Computed values

formula	case	functional	remark	result
non-crystalline Al₂O₃ with 7.2 surface OH groups per square nanometer	MoCl5 adsorbed on a full inhibitor layer of ethanol (bound by EtOH + OH* → C2H5O* + H2O; 5.4 per nm²), in-plane cell area 1.11 nm²	transition-state theory on optB88-vdW//r2SCAN+rVV10	not checked against measurements; one patch of a glass that a learned potential made; the slab has a lower form; with estimated vibrations	Arrhenius activation energy of molecular desorption (400 °C) 1.03 eV; log10 of the rate constant of molecular desorption in s⁻¹ (250 °C) 9.4; log10 of the rate constant of molecular desorption in s⁻¹ (400 °C) 11.7; log10 of the rate constant of molecular desorption in s⁻¹ (550 °C) 13.1
bare Ru(0001)	tricarbonyl(trimethylenemethane)ruthenium adsorbed on a full inhibitor layer of pivalic acid (bound by tBuCOOH → C5H9O2* + ½ H2; 3.8 per nm²), 1.57 nm² cell	transition-state theory on r2SCAN+rVV10	not checked against measurements; with estimated vibrations	Arrhenius activation energy of molecular desorption (250 °C) 0.51 eV; log10 of the prefactor of molecular desorption in s⁻¹ (250 °C) 17.6; log10 of the rate constant of molecular desorption in s⁻¹ (150 °C) 11.5; log10 of the rate constant of molecular desorption in s⁻¹ (250 °C) 12.7